First-principles data

crystal & system & functional & remark & ΔE w.r.t. AbA Bc stacking [meV per unit cell] & interlayer distance between facing atomic planes [angstrom] & potential step ΔV (upper minus lower vacuum) [mV] \\
\hline
bilayer of boron phosphide on WSSe (Se-W-S from the bottom) midway between AbA Bc and AbA Ca stacking & stacking listed bottom to top, anions in uppercase, layers strained to a common in-plane lattice constant & DFT-LDA & not checked against measurements & 29.46 & 3.390 & -526.5 \\